Si(001)-(2×1)-Cl surface, reaction SiH2(g) + Cl* → SiH2Cl* (insertion in a surface bond) at a surface Ge atom next to Si, periodic surface cell, 2.36 nm² by RPBE//r²SCAN+rVV10 (remark: not checked against measurements; a higher saddle may lie on the way; a lower path may exist; a structure isn't fully relaxed) => transition-state energy (relative to the separated reactants) -0.11 eV
a 4-atom Rh cluster on bare AlN(10-10), lowest flat-lying form by r²SCAN+rVV10 => shortest Rh-Rh distance within the cluster 2.55 Å, shortest distance to a surface N atom 2.00 Å, net Bader charge on the cluster -1.24 e, net Hirshfeld spin moment on the cluster 2.0 μB, adhesion energy against the free cluster frozen in this shape (positive if bound) 11.19 eV
(Ca, Si)-codoped w-GaN with Ca on 8.33% and Si on 8.33% of cation sites, no applied stress, one SQS realization with cell contents Ga40Ca4Si4N48 by r2SCAN (remark: not checked against measurements) => longitudinal sound speed along c at open circuit 7.88 km/s
electron-induced loss of a singly charged oxygen cation from gas-phase VO2Br leaving neutral VOBr and 2 free electrons by PBE0-D3(BJ)//ωB97X-D3(BJ) (remark: not checked against measurements) => thermochemical threshold energy at 0 K 18.85 eV
CH3C(CH2)CH3 adsorbed on the Si-terminated Mo5Si3(110) surface by detailed balance with unit sticking on r²SCAN+rVV10//rev-vdW-DF2 (remark: the same calculation in rev-vdW-DF2 missed its lab check on binding energies) => log10 of the desorption rate constant in s⁻¹ (200 °C) 2.5, log10 of the desorption rate constant in s⁻¹ (300 °C) 5.1, log10 of the desorption rate constant in s⁻¹ (400 °C) 7.0
monoclinic HfO2, N(O)-Si(Hf) complex, charge +3, at a 3-fold site of O, C1 symmetry, local vibrational mode: the only one by r2SCAN (remark: its lab check passed, but had no case like this) => harmonic wavenumber 1011 cm-1, harmonic wavenumber (¹⁵N in place of ¹⁴N at the defect's N) 991 cm-1, harmonic wavenumber (³⁰Si in place of ²⁸Si at the defect's Si) 1010 cm-1, harmonic wavenumber (¹⁸O in place of ¹⁶O at an O 1.42 Å from the defect's N) 996 cm-1
Ce-substituted wurtzite Zn0.67Mg0.33O (cation-site fraction 2.08%) with compensating cation vacancies (cation-site fraction 2.08%), no applied stress, one SQS realization with cell contents Zn30Mg16CeO48 by r²SCAN+rVV10 (remark: not checked against measurements) => static permittivity perpendicular to c (at fixed strain) 8.69, static permittivity along c (at fixed strain) 9.06
amorphous InGaZnO4 of low density (4.75 g/cm³), Ga atom (neighbours O at 1.84, 1.88 and 1.92 Å; H at 1.53 Å; nearest metal In at 2.99 Å; 1.53 Å from the defect) at an O vacancy holding one H (charge -1; as H on metal; the missing O was bonded to 1 In, 1 Ga and 1 Zn; nearest metals In at 2.0 Å, Zn at 2.0 Å, Ga at 2.0 Å, Ga at 3.0 Å and Zn at 3.7 Å) by LAK ΔSCF on r²SCAN geometries (remark: not checked against measurements; a learned potential made the glass; it may ionize in a larger cell; metals trap two of the electrons, and in HSE06 such forms are almost never as stable as charge +1; without the cell's charged background, about 0.2 eV higher per unit of positive charge) => core-level Ga 2p binding-energy shift (relative to its element's mean in the defect-free film) -0.27 eV
amorphous In-Ga-Zn oxide (In:Ga:Zn = 3:1:1), O atom (bonded to 3 In and 1 Ga; 2.86 Å from the defect) at interstitial H (charge -1; as H on metal; nearest metals In at 1.8 Å, In at 2.2 Å, Ga at 2.6 Å, In at 2.8 Å and In at 3.4 Å) by LAK on r²SCAN geometries (remark: such values missed their lab check; a learned potential made the glass; usually not the lowest form at this charge; includes a lasting rearrangement of the glass) => quadrupole coupling C_Q of ¹⁷O -2.90 MHz
TaC (No. 225), randomly located tantalum vacancy defects (V_Ta), mean over directions with stationary atoms, defect-to-lattice-site ratio 12.0:100, or 24% of the tantalum positions by LDA + Kubo-Greenwood on PBEsol geometries (remark: not checked against measurements; some light atoms bonded to each other) => residual resistivity 183 μΩ cm, residual resistivity per defect concentration 15 μΩ cm per % of sites
a-InGaZnO (In:Ga:Zn = 4:2:3), O atom (bonded to 4 In; 3.93 Å from the defect) at interstitial H (charge -1; as H on metal; nearest metals Zn at 1.7 Å, Zn at 1.8 Å, In at 2.4 Å, In at 3.2 Å and Ga at 3.2 Å) by LAK on r²SCAN geometries (remark: such values missed their lab check; a learned potential made the glass; usually not the lowest form at this charge; includes a lasting rearrangement of the glass) => quadrupole coupling C_Q of ¹⁷O 1.82 MHz
glassy Ga2O3, Ga atom (bonded to 4 O; 3.78 Å from the defect) at interstitial H (charge -1; as a hydroxyl; nearest metals Ga at 2.5 Å, Ga at 2.6 Å, Ga at 2.6 Å, Ga at 2.7 Å and Ga at 3.0 Å) by r2SCAN (remark: such values missed their lab check; a learned potential made the glass; metals trap two of the electrons, and in HSE06 such forms are almost never as stable as charge +1) => quadrupole coupling C_Q of ⁷¹Ga -10.2 MHz, field-gradient asymmetry η 0.28
acid-hydrolytic rupture of the Si–N linkage of Si(NH2)2F-NHSiH3 (a molecular model of silicon nitride) by H3O⁺ in aqueous media, microsolvated by 2 extra waters, 1 mol/L etchant, associative route by ωB97M-V/SMD//B3LYP-D4 (remark: this method missed its lab check; probably overstates the barrier, as another protonated group would leave first; another path, with a much lower barrier, may be taken instead; ωB97M-V's Si-N barriers are far below those from measured etch rates) => gas-phase electronic part of the Gibbs energy barrier at 25 °C 59.4 kJ/mol, continuum solvation part of the Gibbs energy barrier at 25 °C -11.7 kJ/mol, zero-point part of the Gibbs energy barrier at 25 °C -10.0 kJ/mol, thermal enthalpy part of the Gibbs energy barrier at 25 °C -6.2 kJ/mol, entropic (-TΔS) part of the Gibbs energy barrier at 25 °C 13.6 kJ/mol
adlayer of iPr-amd on Al/Co-terminated CoAl(110), 1.6 nm² cell, iPr-amd: N,N'-diisopropylacetamidinate by optB88-vdW//rev-vdW-DF2 (remark: not checked against measurements; the program warned about an electronic state) => mean formation energy per adsorbate (0.6 per nm², against CH4(g), NH3(g) and H2(g)) 5.01 eV
gas-phase reaction Ni(dmp)2 → Ni(dmp) + dmp, dmp: 3-dimethylaminopropyl by a collision-limit estimate on ωB97M(2)//PBE0-D3(BJ) (remark: not checked against measurements; far from the other functionals) => log10 of an upper bound on the high-pressure rate constant in s⁻¹ (200 °C) -17.9, log10 of an upper bound on the high-pressure rate constant in s⁻¹ (300 °C) -10.8, log10 of an upper bound on the high-pressure rate constant in s⁻¹ (400 °C) -5.8
aqueous Si-Si cleavage reaction between HF and the SiH2(OH)-Si(OH)3 cluster model of silicon, microsolvated by 3 extra waters, 1 mol/L etchant, associative route by r²SCAN-D4/SMD//B3LYP-D4 (remark: this method missed its lab check) => Gibbs energy barrier at 25 °C (largest rise from the reactants or any minimum reached first, even off the path) 87.3 kJ/mol, log10 of the Eyring rate per bond in s⁻¹ (25 °C, 1 mol/L of etchant) -2.5
Be_i in amorphous Si3N4, charge state +1, ground-state site in each structural model, averaged over models by r2SCAN (remark: this method missed its lab check; a learned potential made the glass; the guest binds to a flaw of the glass in some cells; charge or spin leaves the guest in some cells) => distance from Be to its nearest atom 1.64 Å
interstitial F at the coincidence interface of NiAl(110) with Ta-terminated WC-type TaN(0001), one solute atom per 1.51 nm², matched at 13:20 surface cells, rotated by 16.1°, TaN strained by 1.5% and -0.6% by PBEsol (remark: the same calculation in r2SCAN missed its lab check; an idealized interface, with no sites tried inside the TaN; the conductor would break within itself first) => Rice-Wang change in the work of separation per solute atom (negative if embrittling) (solute on the TaN fracture surface) -3.73 eV
amorphous Al2O3 on amorphous SiO2, O atom (bonded to 1 Si at 1.60 Å and 1 Al at 1.76 Å with an angle of 143°; 1.4 Å into the amorphous SiO2 from the interface) in a stack by HSE06 (remark: one small model of the interface) => intrinsic-atomic-orbital (IAO) charge of O (ground state) -0.93 e
amorphous SiCN:H dielectric whose H atomic fraction is 39% (represented by Si36N22C28H54), reaction Si-H + HCl → Si-Cl + H2 of one molecule with one Si-H bond, at one 1.5 Å bond picked for a low transition state, with the attacked Si bonded to 1 H, 2 N and 1 C, and the leaving H to 1 Si, in the product by r²SCAN+rVV10 (remark: the glass is a bond-switching model) => Bader charge of the attacked Si 2.97 e, Bader charge of the molecule's Cl -0.79 e
bare Pt(111), reaction MoCl5 → MoCl4* + Cl* at a full inhibitor layer of 3-hexyne (bound by hexyne → C6H9* + ½ H2; 3.0 per nm²), less one molecule per cell,, 1.67 nm² cell by rev-vdW-DF2//r²SCAN+rVV10 (remark: not checked against measurements) => reaction energy (from the separated reactants to the adsorbed products) -1.18 eV
polar Pca2₁ Hf0.5Zr0.5O2 containing B on 6.25% of cation sites together with compensating O-site vacancies on 1.56% of O sites, no applied stress, one SQS realization with cell contents Hf15Zr15B2O63 by r2SCAN (remark: not checked against measurements) => mean optical permittivity 4.70
Ga-doped tetragonal (P42/nmc) Hf0.5Zr0.5O2 with Ga on 18.8% of cation sites and compensating vacancies on 4.69% of O sites, no applied stress, one SQS realization with cell contents Hf13Zr13Ga6O61 by r2SCAN (remark: the same calculation in r2SCAN+rVV10 missed its lab check; the tetragonal cell is distorted, and is tetragonal only on average) => mean static permittivity (at fixed strain) 25.3, lowest principal static permittivity (at fixed strain) 19.0, middle principal static permittivity (at fixed strain) 26.5, highest principal static permittivity (at fixed strain) 30.6
H2* dissociation to 2 H* on Mo(110) pre-covered with 5.3 Cl atoms/nm², cell cross-section 1.12 nm^2 by optB88-vdW//rev-vdW-DF2 (remark: the same calculation in rev-vdW-DF2 missed its lab check on clean surfaces' barriers) => activation barrier from the adsorbed reactant 0.10 eV, reverse activation barrier from the separately adsorbed products 1.05 eV, energy of the transition state relative to the gas-phase reactant -0.01 eV, energy of the transition state less that on the clean surface, both relative to the gas 0.25 eV